DFT results

formula & space group & functional & net magnetic moment μ [Bohr magnetons per atom] \\
\hline
barium manganese palladium oxide (Ba$_2$Mn$_3$Pd$_7$O$_{14}$) & C2/m & DFT (r2SCAN) & 0.19 \\